* Au₂S (Pn-3m), at 1.5 GPa: SevenNet-0+D3(BJ) (machine-learned potential) lowest zone-center optical phonon frequency (negative if imaginary) 16.17 1/cm
* hexagonal La₂O₃ (P-3m1), uniaxial strain ε = +2% along [0001]: DFT-PBE lowest zone-center optical phonon frequency (negative if imaginary) 94.73 1/cm, average high-frequency dielectric constant 4.721, zero-frequency electronic refractive index (directional average) 2.173, signed birefringence (nε − nω) -0.042; vs measured: unstrained La2O3 (P-3m1): electronic permittivity = 4 (from refractive index squared), refractive index = 2.03 (at 589 nm, only one index listed)
* Sn2GeSi (P3m1), +1.5% biaxial strain in the (0001) plane: DFT-PBE lowest zone-center optical phonon frequency (negative if imaginary) 39.58 1/cm
* TeMoO₆ (P4mm): DFT-PBE lowest zone-center optical phonon frequency (negative if imaginary) -106.9 1/cm
* Hg₃S₂Se (P3m1): Stillinger-Weber (force field) lowest zone-center optical phonon frequency (negative if imaginary) 24.63 1/cm
* hexagonal close-packed Rh: GFN1-xTB (tight binding) lowest zone-center optical phonon frequency (negative if imaginary) 91.60 1/cm
* gamma-TiCu, at 6 GPa: EAM (force field) lowest zone-center optical phonon frequency (negative if imaginary) 180.5 1/cm
* hexagonal-diamond Ge, (0001) biaxial strain, ε = +0.75%: SevenNet-l3i5 (machine-learned potential) lowest zone-center optical phonon frequency (negative if imaginary) 66.23 1/cm
* ZrZn₃ (Pm-3m): DFT (LDA) lowest zone-center optical phonon frequency (negative if imaginary) 105.7 1/cm
* Ti (P6/mmm), +1.6% biaxial strain in the (11-20) plane: DFT (LDA) lowest zone-center optical phonon frequency (negative if imaginary) 125.4 1/cm
* K₂TaNbO₆ (P4/mmm): DFT (LDA) lowest zone-center optical phonon frequency (negative if imaginary) -62.95 1/cm
* ZrGeO4 (I-4m2), +3% biaxial strain in the (110) plane: DFT (LDA) lowest zone-center optical phonon frequency (negative if imaginary) 151.5 1/cm, average high-frequency dielectric constant 4.457, zero-frequency electronic refractive index (directional average) 2.111